First-principles data

We ran rVV10 on a sheet of PbBr2 (space group R-3m) (1 layer) and found that its enthalpy of formation is -1.10 eV per atom. We ran SCAN on Zn at the Al position (site 1 of 5) in GaAl5Sb6 (space group P3m1) (on 1 of 15 sublattice sites) (remark: doubtful: it includes the strain energy of another functional's geometry) and found that its substitutional energy is 0.68 eV. We ran Stillinger-Weber (force field) on ordered Cd0.5Hg0.5Se0.5Te0.5 (space group R3m) and found that its V/N is 30.9 Å³/atom. When ordered SnSi1.5Ge1.5C (space group P3m1) is calculated with GGA-PBE, the theoretical density is 4.757 g/cm3, the mean distance to the closest neighbouring atom is 2.204 Å, the unit cell dimension a is 3.776 Å, the unit-cell parameter c is 15.93 Å, the average distance d_avg from C to the 4 nearest atoms is 2.177 Å and the average distance d_avg from Ge to the 4 nearest atoms is 2.465 Å. We ran MACE-MPA-0 (machine-learned potential) on the (001) surface of monoclinic ZrO2 (8.0 Å thin film) and found that its γ_surf is 1.03 J/m^2. Experiment gives ZrO2 (monoclinic, P21/c) a mean surface energy of 1.9 J/m² (surface enthalpy, derived from calorimetric data). When a neutral Ti-on-Ta antisite in TiTaSiGe (space group Pmm2) (relative to the pure elements, supercell of 32 atoms) is calculated with PET-OMat-S (machine-learned potential), the formation energy E_f is -0.66 eV. When a neutral Ta vacancy in HfTaC2 (space group R-3m) (28-atom cell, from the pure elements) is calculated with GGA-PBE, the formation energy E_f is 6.05 eV. When In at the Pb position (site 2 of 4) in Pb6SSe5 (space group P2/m) (x_In = 8.33%) is calculated with GGA-PBE, the unit cell dimension a is 7.541 Å, the unit-cell edge length b is 4.355 Å, the unit-cell parameter c is 10.67 Å, the average distance from the impurity site to the 6 nearest atoms is 3.027 Å and the atomic volume change ΔΩ/Ω_0 is -1.202 %. When a (110) thin film of AlCu (roughly 8 Å in thickness, outermost Al sites occupied by In) is calculated with GGA-PBEsol (remark: doubtful), the density of states within about 0.2 eV of the Fermi energy is 0.306 states/eV per atom. We ran GGA-PBE on a neutral As-on-Ga antisite (next to 3 As and 1 P) in ordered GaP0.25As0.5Sb0.25 (space group P3m1) (relative to the pure elements, supercell of 32 atoms) and found that its formation energy E_f is 1.84 eV. When a neutral Si vacancy defect in ordered MoSi0.5Ge1.5 (space group Pmc2_1) (24 atoms/cell) is calculated with optB86b-vdW, the density of states within about 0.4 eV of the Fermi energy is 0.416 states/eV per atom. We ran GGA-PBE on the (110) surface of LaVN2F2 (space group Imma) (10.7 Å thin film) and found that its E_vac − E_VBM is 5.44 eV. When TaNbC2 (space group P-6m2) is calculated with GGA-PBE, the compression modulus is 281 GPa. We ran DFT-LDA on the (010) surface of ordered Sn0.5Si0.5O2 (space group Cmmm) (16.1 Å thin film) and found that its computed lowest direct bandgap is 1.745 eV. We ran PBE+D3(BJ) on HfVSe2Te2 (space group Pm) and found that its enthalpy of formation is -0.75 eV per atom. When the (11-20) surface of GaAl4P3As2 (space group R3m) (5.9 Å film) is calculated with WC, the E_vac − E_VBM is 5.33 eV. When Ca8P2SbAsI4 (space group P-1) is calculated with PET-OMat-S (machine-learned potential), the compression modulus is 29 GPa. When a neutral Te vacancy defect (site 2 of 3) in distorted 1T-NbTe2 (27 atoms/cell) is calculated with GGA-PBE, the density of states within about 0.4 eV of the Fermi energy is 0.463 states/eV per atom. When the (11-20) surface of ordered Cd0.5Zn0.5O (space group P3m1) (6.9 Å thin film) is calculated with GGA-PBE, the EA is 4.90 eV. We ran GGA-PBEsol on a (001) film of TiAl2 (about 12 Å thick, with Ge for the outermost Al) and found that its density of states within about 0.2 eV of the Fermi energy is 0.516 states/eV per atom. When 4H-CdI2 is calculated with DFT-LDA, the hole conductivity effective mass (directional harmonic mean) is 0.636 m₀. When RhPt3 (space group Pm-3m) is calculated with PET-OMat-S (machine-learned potential), the V/N is 15.2 Å³/atom. We ran PBE+D3(BJ) on a neutral interstitial H atom in BiSbSeTe2 (space group Cm) (relative to the pure elements, supercell of 30 atoms) and found that its formation energy E_f is 1.16 eV. When Ga at the Si position in YScSi2O7 (space group C2) (on 1 of 6 sublattice sites) is calculated with vdW-DF-cx (remark: doubtful: it includes the strain energy of another functional's geometry), the substitutional energy is 5.41 eV. We ran GGA-PBEsol on the (001) surface of cubic NiP2 (space group Pa-3) (10.8 Å film) and found that its γ_surf is 1.23 J/m^2. We ran GGA-PBE on the (11-20) surface of ordered CdBeS1.5Te0.5 (space group P3m1) (7.8 Å thin film) and found that its mean distance to the closest neighbouring atom is 2.273 Å, its film thickness (nucleus to nucleus) is 7.704 Å and its smallest interatomic separation is 2.018 Å. When ordered Si1.5Sn0.5C (space group P1) is calculated with GGA-PBEsol, the compression modulus is 128 GPa. We ran GGA-PBE on ordered Al0.25In0.5Ga0.25N (space group Pm) and found that its V/N is 13.6 Å³/atom. When the (11-20) surface of SnGe2Se2Te (space group P3m1) (4.2 Å thin film) is calculated with GGA-PBE, the E_vac − E_VBM is 4.90 eV. When a neutral Hf vacancy defect in HfSnSe4 (space group P-3m1) (relative to the pure elements, supercell of 24 atoms) is calculated with PBE+D3(BJ), the formation energy E_f is 6.90 eV. When the (110) surface of W (space group Im-3m) (13.5 Å film) is calculated with GGA-PBE (remark: doubtful: it includes the strain energy of another functional's geometry), the γ_surf is 3.29 J/m^2. Experimentally, W (bcc, Im-3m) has a mean surface energy of 2.8 J/m². When B at the N position (site 1 of 2) in Ti5C2N3 (space group C2/m) (x_B = 4.76%) is calculated with GGA-PBE, the density of states within about 0.4 eV of the Fermi energy is 0.329 states/eV per atom.